α-Al2O3, interstitial Co atom, charge 0, spin 1/2, about C1 symmetry, nucleus: Co with 4 O at 1.91 to 2.24 Å and 1 Al at 2.07 Å, part of the defect and with the most spin
functional: HSE06
remark: transition-metal guests' couplings missed their lab check; this charge is never the stable one; the orbital term is left out, and may be large
isotropic ⁵⁹Co hyperfine coupling a: -521 MHz
axial ⁵⁹Co hyperfine coupling b (A∥ = a + 2b): -165 MHz